[PBEsol+D3(BJ)] SrIn2P2 [R-3m] (remark: without LO-TO splitting): maximum zone-center phonon frequency (no LO-TO splitting) = 284 1/cm
[GFN1-xTB (tight binding)] ordered Sn0.375Ge0.625 [Pmm2] (remark: without LO-TO splitting): maximum zone-center phonon frequency (no LO-TO splitting) = 237 1/cm
[PBEsol] Pt5Pd [Cmmm], +1.5% [001]/[100] shear strain (remark: without LO-TO splitting): maximum zone-center phonon frequency (no LO-TO splitting) = 207 1/cm
[SevenNet-l3i5 (machine-learned potential)] Pb3HgSn2S6 [C2/m] (remark: without LO-TO splitting): maximum zone-center phonon frequency (no LO-TO splitting) = 279 1/cm